First-principles data

Calculations on the gas-phase dissociation MoCp2F → MoCp2 + F with r2SCAN-D4//ωB97X-D3(BJ) (remark: not checked against measurements) yield an energy required to break the bond at T = 0 K of 4.62 eV. With CCSD(T)//ωB97X-D3(BJ), we obtain for the gas-phase dissociation BMeBr → BBr + CH3 (remark: not checked against measurements) an energy required to break the bond at T = 0 K of 2.70 eV. Calculations on the gas-phase dissociation InHBr2 → InBr2 + H with PBE0-D3(BJ)//ωB97X-D3(BJ) (remark: not checked against measurements) yield an energy required to break the bond at T = 0 K of 2.63 eV. With ωB97M-V//ωB97X-D3(BJ), we obtain for the gas-phase dissociation MeOCH2CH2OMe → CH2OMe + CH2OMe (parent molecule: 1,2-dimethoxyethane) (remark: not checked against measurements) an energy required to break the bond at T = 0 K of 3.46 eV. Calculations on the gas-phase dissociation AlMe3(NH3) → AlMe3 + NH3 with r2SCAN-D4//ωB97X-D3(BJ) (remark: not checked against measurements) yield an energy required to break the bond at T = 0 K of 1.01 eV. Calculations on gas-phase LaCl₂(NCO) fragmenting into LaCl(NCO) and atomic chlorine with B2GP-PLYP-D3(BJ)//ωB97X-D3(BJ) (remark: not checked against measurements) yield an energy required to break the bond at T = 0 K of 5.27 eV. With PBE0-D3(BJ)//ωB97X-D3(BJ), we obtain for the reaction Ru(C₂H₄)(CO)₄(g) → Ru(C₂H₄)(CO)₃(g) + CO(g) (remark: not checked against measurements) an energy required to break the bond at T = 0 K of 1.49 eV. With PBE0-D3(BJ)//ωB97X-D3(BJ), we obtain for gas-phase TiCl₄(PH₃) fragmenting into TiCl₃(PH₃) and atomic chlorine (remark: not checked against measurements) an energy required to break the bond at T = 0 K of 3.27 eV. Calculations on gas-phase CH₃CHFCH₃ fragmenting into CH₃CHFCH₂ and atomic hydrogen (parent molecule: 2-fluoropropane) with CCSD(T)//ωB97X-D3(BJ) (remark: not checked against measurements) yield an energy required to break the bond at T = 0 K of 4.37 eV. With PBE0-D3(BJ)//ωB97X-D3(BJ), we obtain for the gas-phase dissociation SiH2(vinyl) → SiH2 + C2H3 (remark: not checked against measurements) an energy required to break the bond at T = 0 K of 3.35 eV. With CCSD(T)//ωB97X-D3(BJ), we obtain for the reaction Bi(NH₂)₂(g) → Bi(NH₂)(g) + NH₂(g) (remark: not checked against measurements) an energy required to break the bond at T = 0 K of 1.92 eV. Calculations on the reaction IrF(CO)₂(g) → IrF(CO)(g) + CO(g) with ωB97M-V//ωB97X-D3(BJ) (remark: not checked against measurements; includes a large, rough spin-orbit shift) yield an energy required to break the bond at T = 0 K of 2.26 eV. Calculations on the gas-phase dissociation FeCpEt(CO) → FeEt(CO) + Cp with PBE0-D3(BJ)//ωB97X-D3(BJ) (remark: not checked against measurements; a ground state's spin is unsure) yield an energy required to break the bond at T = 0 K of 2.88 eV. Calculations on the reaction TeCl(NCO)(g) → TeCl(g) + NCO(g) with PBE0-D3(BJ)//ωB97X-D3(BJ) (remark: not checked against measurements) yield an energy required to break the bond at T = 0 K of 2.49 eV. Calculations on the gas-phase dissociation Al(nBu)Cl2 → Al(nBu)Cl + Cl with B2GP-PLYP-D3(BJ)//ωB97X-D3(BJ) (remark: not checked against measurements) yield an energy required to break the bond at T = 0 K of 5.07 eV. With PBE0-D3(BJ)//ωB97X-D3(BJ), we obtain for the reaction FeH₂(CO)₄(g) → FeH₂(CO)₃(g) + CO(g) (remark: not checked against measurements) an energy required to break the bond at T = 0 K of 2.00 eV. Calculations on the reaction HNCO(g) → CO(g) + NH(g) (parent molecule: isocyanic acid) with ωB97M-V//ωB97X-D3(BJ) (remark: not checked against measurements) yield an energy required to break the bond at T = 0 K of 3.75 eV. With ωB97M-V//ωB97X-D3(BJ), we obtain for the gas-phase dissociation SiMe2(NMe2) → SiMe2 + NMe2 (remark: not checked against measurements) an energy required to break the bond at T = 0 K of 2.77 eV. With r2SCAN-D4//ωB97X-D3(BJ), we obtain for the gas-phase dissociation Mo(O)MeCl → MoMeCl + O (remark: not checked against measurements) an energy required to break the bond at T = 0 K of 6.73 eV. Calculations on the gas-phase dissociation SiMe2F(NHSiMe3) → SiMe2F + NHSiMe3 with r2SCAN-D4//ωB97X-D3(BJ) (remark: not checked against measurements) yield an energy required to break the bond at T = 0 K of 4.83 eV. Calculations on gas-phase GaOI fragmenting into GaO and atomic iodine with r2SCAN-D4//ωB97X-D3(BJ) (remark: not checked against measurements) yield an energy required to break the bond at T = 0 K of 2.57 eV. With PBE0-D3(BJ)//ωB97X-D3(BJ), we obtain for gas-phase CoH(CO)₂ fragmenting into Co(CO)₂ and atomic hydrogen (remark: not checked against measurements; the double hybrid and the other functionals disagree) an energy required to break the bond at T = 0 K of 2.16 eV. Calculations on Pd(allyl)(g) → Pd(g) + allyl(g) with CCSD(T)//ωB97X-D3(BJ) (remark: not checked against measurements) yield an energy required to break the bond at T = 0 K of 1.77 eV. With CCSD(T)//ωB97X-D3(BJ), we obtain for the gas-phase dissociation SiMeBr2 → SiBr2 + CH3 (remark: not checked against measurements) an energy required to break the bond at T = 0 K of 2.02 eV. With ωB97M-V//ωB97X-D3(BJ), we obtain for the gas-phase dissociation SiF2(OtBu) → SiF2 + OtBu (remark: not checked against measurements) an energy required to break the bond at T = 0 K of 2.74 eV. Calculations on gas-phase CH₂CN fragmenting into CH₂C and atomic nitrogen (parent molecule: cyanomethyl radical) with PBE0-D3(BJ)//ωB97X-D3(BJ) (remark: not checked against measurements) yield an energy required to break the bond at T = 0 K of 6.70 eV. With ωB97M-V//ωB97X-D3(BJ), we obtain for the gas-phase dissociation Ta(NtBu)(OH)2 → Ta(OH)2 + NtBu (remark: not checked against measurements; a ground state's spin is unsure) an energy required to break the bond at T = 0 K of 5.56 eV. Calculations on gas-phase FeBr₂ fragmenting into FeBr and atomic bromine with CCSD(T)//ωB97X-D3(BJ) (remark: not checked against measurements; a ground state's spin is unsure) yield an energy required to break the bond at T = 0 K of 4.07 eV. With CCSD(T)//ωB97X-D3(BJ), we obtain for the gas-phase dissociation Hf(SH)4 → Hf(SH)3 + SH (remark: not checked against measurements) an energy required to break the bond at T = 0 K of 4.12 eV. Calculations on the gas-phase dissociation TiCl3(StBu) → TiCl2(StBu) + Cl with B2GP-PLYP-D3(BJ)//ωB97X-D3(BJ) (remark: not checked against measurements) yield an energy required to break the bond at T = 0 K of 4.21 eV. Calculations on the gas-phase dissociation SnCl4(NH3) → SnCl4 + NH3 with r2SCAN-D4//ωB97X-D3(BJ) (remark: not checked against measurements) yield an energy required to break the bond at T = 0 K of 0.66 eV. Calculations on gas-phase CH₂FCHF fragmenting into CH₂FCF and atomic hydrogen (parent molecule: 1,2-difluoroethyl radical) with r2SCAN-D4//ωB97X-D3(BJ) (remark: not checked against measurements) yield an energy required to break the bond at T = 0 K of 4.06 eV.